1. CH2C* dissociation to CHC* + H* on the TiN(100) surface exposing both N and Ti: optB88-vdW//rev-vdW-DF2 (remark: the same calculation in rev-vdW-DF2 missed its lab check) activation barrier from the adsorbed reactant 1.43 eV
2. the reaction OSiO* → SiO* + O* on Ru/Si-terminated CsCl-type RuSi(110): RPBE//rev-vdW-DF2 (remark: the surface itself rearranges; a pose that displaces a surface atom is lower) activation barrier from the adsorbed reactant 1.35 eV
3. bond scission in Ta(NH2)Br2* to give TaBr2* and NH2* on the N-terminated ε-TaN(10-11) slab: optB88-vdW//rev-vdW-DF2 (remark: the same calculation in rev-vdW-DF2 missed its lab check) activation barrier from the adsorbed reactant 0.76 eV
4. the reaction RuH(PF2)2(PF3)2* → RuH(PF2)2(PF3)* + PF3* on Ru(0001): optB88-vdW//rev-vdW-DF2 (remark: the same calculation in rev-vdW-DF2 missed its lab check; a bond is so stretched that an adsorbate may be little more than its pieces; the barrier may be far too high, as the path may not begin at the reactant's lowest pose; the path may not begin at the reactant's pose) activation barrier from the adsorbed reactant 0.48 eV
5. reaction Ni(iPr-amd)2* → Ni(CH3CH(CH3)NC(CH2)NCH(CH3)CH3)(iPr-amd)* + H* on Si-terminated NiSi2(111), iPr-amd: N,N'-diisopropylacetamidinate: optB88-vdW//rev-vdW-DF2 (remark: the same calculation in rev-vdW-DF2 missed its lab check) activation barrier from the adsorbed reactant 1.93 eV, energy of the transition state relative to the gas-phase reactant -1.47 eV
6. CHNH2* → CHNH* + H* on the Ni/Si-terminated NiSi(010) surface (lattice parameters b < a < c): optB88-vdW//rev-vdW-DF2 (remark: the same calculation in rev-vdW-DF2 missed its lab check) activation barrier from the adsorbed reactant 0.88 eV
7. decomposition of adsorbed SiHCl3 to adsorbed SiHCl2 and adsorbed Cl on silicon-terminated TiSi(210) (indexed with b < c < a): r²SCAN+rVV10//rev-vdW-DF2 (remark: the same calculation in rev-vdW-DF2 missed its lab check; the barrier may be too low, as DFT didn't follow the whole path) activation barrier from the adsorbed reactant 0.29 eV, energy of the transition state relative to the gas-phase reactant -1.10 eV
8. CH2CHC* dissociation to CHCHC* + H* on the Al3Sc(111) surface exposing both Al and Sc: r²SCAN+rVV10//rev-vdW-DF2 (remark: the same calculation in rev-vdW-DF2 missed its lab check) activation barrier from the adsorbed reactant 0.57 eV
9. the reaction AlCl2F* → AlClF* + Cl* on Al/Ir-terminated IrAl(110): r²SCAN+rVV10//rev-vdW-DF2 (remark: the same calculation in rev-vdW-DF2 missed its lab check) activation barrier from the adsorbed reactant 0.34 eV, energy of the transition state relative to the gas-phase reactant -2.16 eV
10. cyclo[CCH2CH2CHCHCH2CH2CH]* → cyclo[CCH2CH2CHCHCHCH2CH]* + H* on Rh(211): r²SCAN+rVV10//rev-vdW-DF2 (remark: the same calculation in rev-vdW-DF2 missed its lab check; the slab's lower magnetic state isn't used) activation barrier from the adsorbed reactant 0.47 eV
11. surface reaction Al(CH3CH(CH2)CH3)2(ads) → Al(CH3CH(CH2)CH3)(ads) + CH3CH(CH2)CH3(ads) on NiAl(110) with Al/Ni termination: optB88-vdW//rev-vdW-DF2 (remark: the same calculation in rev-vdW-DF2 missed its lab check; the saddle has no imaginary mode on a rigid slab) activation barrier from the adsorbed reactant 0.54 eV
12. dissociation of adsorbed CCF3 into adsorbed CCF2 and F on Ir(111): r²SCAN+rVV10//rev-vdW-DF2 (remark: the same calculation in rev-vdW-DF2 missed its lab check) activation barrier from the adsorbed reactant 1.17 eV
13. CH3N(CH2)CH2C(CH3)(O)O* → CH3N(CH2)CH2* + CH3C(O)O* on Cu(111): rev-vdW-DF2 (remark: this method missed its lab check) activation barrier from the adsorbed reactant 0.56 eV
14. the reaction Al(N(CH3)2)* → Al* + N(CH3)2* on W(110): rev-vdW-DF2 (remark: this method missed its lab check) activation barrier from the adsorbed reactant 0.53 eV
15. CH2N_ads → CH2_ads + N_ads on aluminum-terminated RuAl(100): optB88-vdW//rev-vdW-DF2 (remark: the same calculation in rev-vdW-DF2 missed its lab check) activation barrier from the adsorbed reactant 1.69 eV
16. CH3CH2CH(ads) → CH3CH2C(ads) + H(ads) on Si-terminated tetragonal MoSi2(112): r²SCAN+rVV10//rev-vdW-DF2 (remark: the same calculation in rev-vdW-DF2 missed its lab check) activation barrier from the adsorbed reactant 0.82 eV
17. dissociation of adsorbed MoOBr3 into adsorbed MoBr3 and O on Mo(111): RPBE//rev-vdW-DF2 (remark: only an estimate, as no saddle converged; further bonds break past the saddle) activation barrier from the adsorbed reactant 0.20 eV
18. SiCl2I2* → SiCl2I* + I* on the Si-terminated C54-TiSi2(111) surface: optB88-vdW//rev-vdW-DF2 (remark: the same calculation in rev-vdW-DF2 missed its lab check) activation barrier from the adsorbed reactant 0.22 eV, energy of the transition state relative to the gas-phase reactant -0.47 eV
19. CH3N(CH3)CH2CHN(CH3)CH3 ligand detachment from Co(CH3N(CH3)CH2CHN(CH3)CH3)Cl2* to give CoCl2* and CH3N(CH3)CH2CHN(CH3)CH3* on the Al/Co termination of CoAl(110): rev-vdW-DF2 (remark: this method missed its lab check; the barrier may be far too high, as the path may not begin at the reactant's lowest pose) activation barrier from the adsorbed reactant 0.93 eV
20. CH2NH(ads) → CH2N(ads) + H(ads) on Si-terminated tetragonal WSi2(112): r²SCAN+rVV10//rev-vdW-DF2 (remark: the same calculation in rev-vdW-DF2 missed its lab check) activation barrier from the adsorbed reactant 1.36 eV, energy of the transition state relative to the gas-phase reactant -0.72 eV
21. surface step SiH3OC(CH3)(CHC(CH3)(O))* → acac* + SiH3* on the Co/Si-terminated CoSi2(110) surface, acac: acetylacetonate: rev-vdW-DF2 (remark: this method missed its lab check; a lower, chelated state may have been missed; it probably has a faster way to split) activation barrier from the adsorbed reactant 0.91 eV
22. reaction AlI* → Al* + I* on Al-terminated γ-TiAl(110): optB88-vdW//rev-vdW-DF2 (remark: the same calculation in rev-vdW-DF2 missed its lab check) activation barrier from the adsorbed reactant 0.77 eV, energy of the transition state relative to the gas-phase reactant -1.62 eV
23. SiH2F2(ads) → SiH2F(ads) + F(ads) on Si-terminated PtSi(011) (axes b < a < c): RPBE//rev-vdW-DF2 (remark: the reactant is unbound in this method, so this means little) activation barrier from the adsorbed reactant 0.93 eV
24. dissociation of adsorbed Mo(NH3)Cl3 into adsorbed Mo(NH3)Cl2 and Cl on Mo/N-terminated β-Mo2N(001): RPBE//rev-vdW-DF2 activation barrier from the adsorbed reactant 0.00 eV
25. SiI3CH2CHCH2(ads) → SiI2CH2CHCH2(ads) + I(ads) on Si-terminated IrSi(011) (axes b < a < c): rev-vdW-DF2 (remark: this method missed its lab check) activation barrier from the adsorbed reactant 0.59 eV, energy of the transition state relative to the gas-phase reactant -1.01 eV